DFT results

With optB88-vdW, we obtain for O<sub>6</sub>PbRu<sub>2</sub>Sr in I-42m (ε<sub>biax</sub> = +0.5% in the (110) plane) a magnetic moment per atom of 0.28 μ_B/atom. With r²SCAN, we obtain for BaLaFe2O6 in Fm-3m (-3% uniaxial strain along [111]) a magnetic moment per atom of 0.80 μ_B/atom.